Cu2Sb-type MnAlGe in P4/nmm, +1% biaxial strain in the (110) plane
functional: HSE12
remark: doubtful
ΔE vs. the undeformed cell: 1.901 meV atom⁻¹
mean biaxial stress (tension positive): 1.711 GPa

rubidium aluminum telluride RbAlTe2 in C2/c, No. 15
functional: SevenNet-l3i5 (machine-learned potential)
lowest zone-centre optic mode frequency (negative when imaginary): 22.27 cm⁻¹

CdCu2GeSeSTe2 in Cm, No. 8
functional: BLYP
remark: doubtful: it includes the strain energy of another functional's geometry
formation enthalpy: -0.25 eV per atom

SnInAgTe2Se2 in P1, No. 1
functional: DFT (PBEsol)
transverse acoustic velocity vT in polycrystalline form: 1.565 km/s
elastic Debye temperature θD: 166.7 K
hole effective mass (harmonic mean over directions): 0.124 m_0

hafnium zinc nitride Hf2ZnN in R-3m, No. 166
functional: r2SCAN+D3(BJ)-ATM
calculated electronic band gap: 0.00 eV

Ti2WNi in Fm-3m
functional: r2SCAN meta-GGA
cell length a: 6.146 Å
density: 9.678 g/cm^3
average nearest-neighbor distance: 2.661 Å
shortest bond length from Ti to its first coordination sphere: 2.661 Å
longest Ti–neighbour distance in the first coordination sphere: 2.661 Å

Rb3CsH4Se4 in P1, No. 1
functional: DFT (PBEsol)
V/N: 29.3 Å³ per atom

zinc lead fluoride ZnPbF6 in R-3, No. 148
functional: HSE06 hybrid DFT
calculated electronic band gap: 3.25 eV

CaClI in C2/m, No. 12, at 1.5 GPa
functional: EV93
calculated electronic band gap: 4.48 eV

WV2Cr in P4mm
functional: DFT (PBEsol)
V/N: 13.1 Å³ per atom

Nb-Mo-Ru compound Nb3MoRu2 in Cmmm, No. 65, +1.5% biaxial strain in the (001) plane, other dimensions held
functional: HSE06 hybrid DFT
calculated electronic band gap: 0.00 eV

La-Y-Ga-Al compound LaYGaAl in F-43m, No. 216
functional: HSE12
N(E) within ~0.2 eV of EF: 0.293 states/eV per atom
mean carrier speed at the Fermi energy: 6.692 10⁵ m/s

barium lanthanum tantalum oxide Ba2LaTaO6 in R-3, No. 148
functional: SevenNet-0+D3(BJ) (machine-learned potential)
V/N: 16.3 Å³ per atom

indium aluminum telluride InAlTe3 in Cc, No. 9
functional: r2SCAN+SOC
formation enthalpy: -0.50 eV per atom

Y-Hf-Pt-Pd compound YHfPtPd in F-43m, No. 216
functional: MACE-MPA-0 (machine-learned potential)
lowest zone-centre optic mode frequency (negative when imaginary): 20.19 cm⁻¹

titanium vanadium carbide TiV2C in Cmcm, No. 63
functional: HSE06 hybrid DFT
lowest zone-centre optic mode frequency (negative when imaginary): 190.3 cm⁻¹

AlBN2 in Pmn21, -1% biaxial strain in the (001) plane
functional: DFT (PBEsol)
lowest zone-centre optic mode frequency (negative when imaginary): 273.3 cm⁻¹
direction-averaged lattice contribution to the thermal conductivity at 300 K: 93.61 W/(m·K)
isotropic average of the lattice thermal conductivity tensor at 300 K in the absence of isotopic disorder: 95.97 W/(m·K)

chalcopyrite ZnSiN2, -1.2% biaxial strain in the (001) plane
functional: BEEF-vdW
V/N: 10.5 Å³ per atom

Sc-Zn compound ScZn2 in Fd-3m, No. 227
functional: PET-MAD-S 1.6 (machine-learned potential)
V/N: 16.4 Å³ per atom

B8 AlAs
functional: r2SCAN+D3(BJ)
remark: doubtful: it includes the strain energy of another functional's geometry
energy difference ΔE with respect to the zincblende phase: 284.5 meV atom⁻¹

Pd-Mg compound Pd3Mg in R-3m, No. 166
functional: HSE06 hybrid DFT
V/N: 15.3 Å³ per atom

YSi2NbO8 in I-4m2, No. 119
functional: DFT (PBEsol)
formation enthalpy: -3.02 eV per atom

lanthanum lead oxide La3PbO2 in Fmmm, No. 69
functional: SevenNet-0 (machine-learned potential)
V/N: 23.5 Å³ per atom

magnesium mercury zinc sulfide MgHgZn2S4 in P3m1, No. 156
functional: HSE06 hybrid DFT
remark: doubtful: it includes the strain energy of another functional's geometry
formation enthalpy: -0.92 eV per atom